First-principles data

Crystal	Symmetry	System	Functional	Remark	Result
monoclinic Ni4GeSi3	Pm	-	GFN1-xTB (tight binding)	doubtful: it relaxed to a cell whose proportions differ from the given one's by over 8%	mean atomic volume 14 Å^3/atom
L12 PdCu3	-	(001) biaxial strain, ε = -1.5%	PBEsol	-	ρ 10.20 g/cm³; average nearest-neighbour interatomic distance 2.546 Å; shortest Pd–neighbor distance in the first coordination shell 2.546 Å; maximum first-shell Pd–neighbour separation r_max 2.592 Å; out-of-plane strain normal to (001) 2.014 %
FeTaSe4	-	sheet	PBE	-	length of lattice vector a 3.424 Å; lattice parameter b 5.661 Å; average nearest-neighbour interatomic distance 2.456 Å; out-of-plane distance between the outermost atoms 3.357 Å
trigonal NbMoS3Se	P3m1	(10-10) biaxial strain, ε = -1.2%	rev-vdW-DF2	-	lattice parameter c 12.18 Å; ρ 5.370 g/cm³; average nearest-neighbour interatomic distance 2.457 Å; shortest Se–neighbor distance in the first coordination shell 2.537 Å; maximum first-shell Se–neighbour separation r_max 2.547 Å; out-of-plane strain normal to (10-10) 0.423 %